PBEsol gives the (11-20) surface plane of hcp Lu (8.8 Å thick) a density of states within about 0.2 eV of the Fermi energy of 1.882 states/eV per atom. PBEsol predicts that Cd₂YBiO₄Br₂ (space group Pm, no. 6) has an average distance from Bi to its 4 nearest neighbors of 2.216 Å and an average distance from Y to its 4 nearest neighbors of 2.203 Å. PBE predicts that ZrTi₂Si₃O₁₂ (space group P1, no. 1) has a mixing enthalpy with respect to P2 TiSiO₄ and P2 ZrSiO₄ of -1.636 meV/atom. PBE gives the (10-11) surface plane of AgAl (space group R-3m, no. 166) (5.1 Å thick) a WF of 4.3 eV. r2SCAN gives the (100) surface plane of trirutile MgSb₂O₆ (7.0 Å thick) a CBM depth below vacuum of 6.1 eV. PBEsol gives Pt₂Co₅Ni (space group Immm, no. 71) an average distance from Co to its 12 nearest neighbors of 2.555 Å. PBE predicts that Cd₃Zn₂S₃TeSe (space group P1, no. 1) (remark: doubtful: it includes the strain energy of another functional's geometry) has a mixing enthalpy with respect to Cm Cd₃Zn₂S₃Se₂ and Cm Cd₃Zn₂S₃Te₂ of 2.667 meV/atom. PET-MAD-S 1.6 (machine-learned potential) predicts that the (10-10) surface of TiNbRu4Al2 (space group R-3m) (3.7 Å film) has a surface energy γ of 3.1 J/m2.